Calculated properties

According to DFT-PBEsol, Ta3ZnN (space group Cmcm, orthorhombic) has a volume of 14 Å³ per atom.

At the PET-MAD-S 1.6 (machine-learned potential) level, Sr2Sn2SeS3 (space group I4/mmm, tetragonal) shows an elastic constant C44 of 18.68 GPa, a Poisson's ratio (Hill average) of 0.265, a longitudinal speed of sound in a polycrystal of 4.486 km/s, a transverse speed of sound in a polycrystal of 2.538 km/s and an elastic Debye temperature of 280.5 K.

According to DFT (r2SCAN), BaSbAs (space group P21/m) (+0.5% uniaxial strain along [001]) has a lattice constant a of 4.651 Å, a lattice constant b of 4.336 Å, a lattice constant c of 10.01 Å, a density of 5.615 g/cm³, a mean distance to the nearest neighbour of 2.958 Å and a shortest distance from Sb to its first shell of neighbours of 2.904 Å.

According to PET-MAD-S 1.6+D3(BJ) (machine-learned potential), strontium hexafluoroplumbate (space group R-3, rhombohedral) (fixed BaPbF6 cell) has an elastic constant C11 of 27.01 GPa, an elastic constant C12 of 29.19 GPa, an elastic constant C13 of 4.19 GPa, an elastic constant C33 of 72.19 GPa and an elastic constant C44 of 5.16 GPa.

At the DFT (r2SCAN) level, Na2LiRhH6 (space group P-3m1, trigonal) shows a lowest optical phonon at the zone centre (negative if imaginary) of 135.9 cm⁻¹.

At the DFT (r2SCAN) level, Cd3ZnS4 (space group C2/m, monoclinic) shows a density of 5.704 g/cm³, a mean distance to the nearest neighbour of 2.612 Å, a lattice constant a of 12.59 Å, a lattice constant b of 3.796 Å, a lattice constant c of 6.572 Å and a β of the conventional cell of 100.2 °.

At the r2SCAN-L level, Ga3Al3N4Sb2 (space group P3m1, trigonal) (remark: doubtful) shows a reflectance at 589 nm of 70.83 %, a refractive index at 589 nm of 0.941, an extinction coefficient at 589 nm of 3.022 and an extinction coefficient at 193 nm of 1.620.

At the DFT (LDA) level, UAgSi (space group P63/mmc, hexagonal) shows a net magnetic moment of 0.7 μB per atom.

According to r2SCAN+SOC, Co2Pt (space group P-3m1, trigonal) has a density of states within about 0.2 eV of the Fermi level of 0.750 states/eV per atom, a largest spin moment on one atom of 1.951 μB and a largest orbital moment on one atom, in size of 0.083 μB.

At the rev-vdW-DF2 level, TiSnPtSe6 (space group P3m1, trigonal) shows a volume of 23 Å³ per atom.

According to DFT-PBEsol, AgNi8In3 (space group R3m, rhombohedral) (under 5 GPa pressure) has a volume of 13 Å³ per atom.

At the HSE06+BSE level, RbKCu2C4 (space group P-4m2, tetragonal) (under 2 GPa pressure) shows a binding energy of the lowest direct exciton of 0.723 eV and an energy of the lowest bright exciton of 2.481 eV.

At the DFT-PBEsol level, Lu2Ni3MnGe4 (space group P-4m2, tetragonal) shows a computed band gap of 0.0 eV.

According to DFT-PBEsol, Cs3NaS4 (space group Immm, orthorhombic) has a hole mass (harmonic mean over directions) of 1.134 m_e.

At the DFT-PBEsol level, In2Al3P5 (space group R3m, rhombohedral) (+1% biaxial strain parallel to (0001)) shows a computed band gap of 1.1 eV.

At the DFT (r2SCAN) level, AuInS2 (space group P42/m, tetragonal) (+1% biaxial strain parallel to (001)) (remark: doubtful: it relaxed to a cell whose proportions differ from the given one's by over 8%) shows a mean electron effective mass of 1.96 electron masses.

According to hybrid DFT (HSE06), In3AsS3 (space group Cm, monoclinic) (-2.25% biaxial strain parallel to (010)) has a longest distance from As to its first shell of neighbours of 2.601 Å and a strain normal to the (010) plane of 0.918 %.

At the DFT-PBEsol level, Cd5SeTe4 (space group I-4m2, tetragonal) shows a shear modulus (Hill average) of 14.28 GPa, a Young's modulus (Hill average) of 38.58 GPa, an elastic constant C11 of 66.78 GPa, an elastic constant C12 of 26.02 GPa and an elastic constant C13 of 37.40 GPa.

At the MACE-MPA-0 (machine-learned potential) level, Sr4Ni5Pd3Sn2Ge6 (space group Fmm2, orthorhombic) shows a shear modulus (Hill average) of 29.49 GPa, a Young's modulus (Hill average) of 78.21 GPa, a Poisson's ratio (Hill average) of 0.326, a longitudinal speed of sound in a polycrystal of 4.053 km/s, a transverse speed of sound in a polycrystal of 2.060 km/s and an elastic Debye temperature of 255.1 K.

According to MS0, La2PtP2 (space group P63/mmc, hexagonal) (remark: doubtful: it includes the strain energy of another functional's geometry) has a formation energy of -1.5 eV per atom.

At the DFT-PBEsol level, Mn5Ni (space group Amm2) (+2% uniaxial strain along [010]) shows a volume of 10 Å³ per atom.

At the DFT (r2SCAN) level, Cu2HgPbS3Se (space group Cc) shows a volume of 23 Å³ per atom.

According to DFT-PBEsol, TaMnCu6 (space group P4/mmm) has a formation energy of 0.2 eV per atom.

According to DFT-PBEsol, Bi2SSe2 (space group C2/m, monoclinic) (remark: doubtful) has a mean electron effective mass of 0.15 electron masses.

According to DFT (r2SCAN), ZnPtO3 (space group Cmmm, orthorhombic) has an onset of strong absorption (10 per μm) of 2.489 eV, a reflectance at 589 nm of 25.95 %, a refractive index at 589 nm of 3.059, an extinction coefficient at 589 nm of 0.217, a refractive index at 193 nm of 1.906 and an extinction coefficient at 193 nm of 1.565.

According to PET-OMat-S (machine-learned potential), RuFe3Zn4 (space group P4/mmm, tetragonal) has a volume of 13 Å³ per atom.

At the WC level, NbCo4Ti5 (space group P4/mmm) shows a density of states within about 0.2 eV of the Fermi level of 1.020 states/eV per atom, a spin polarisation near the Fermi level of 11.72 % and a largest spin moment on one atom of 0.886 μB.

At the DFT (r2SCAN) level, Cd3Y3RhCuZn (space group P-62c) shows a density of 7.316 g/cm³, a mean distance to the nearest neighbour of 2.829 Å, a lattice constant a of 7.481 Å, a lattice constant c of 7.828 Å and a mean distance from the Cd site to its 12 nearest neighbours of 3.104 Å.

At the AM05 level, Pt4Cu3Al (space group I4/mmm, tetragonal) (remark: doubtful: it includes the strain energy of another functional's geometry) shows a formation energy of -0.4 eV per atom.

According to PET-OMAD-S (machine-learned potential), In2AlGaS4 (space group P1, triclinic) has a transverse speed of sound in a polycrystal of 1.823 km/s and an elastic Debye temperature of 211.6 K.

At the rev-vdW-DF2 level, WHfS4 (space group P-6m2) (on the lattice of WMoS4) shows an elastic constant C33 of 71.13 GPa, an elastic constant C44 of 5.80 GPa and a Poisson's ratio (Hill average) of 0.355.

According to MACE-MPA-0 (machine-learned potential), Ir3Si4 (space group R-3m, rhombohedral) (remark: without LO-TO splitting) has a highest zone-center phonon frequency of 378 cm⁻¹.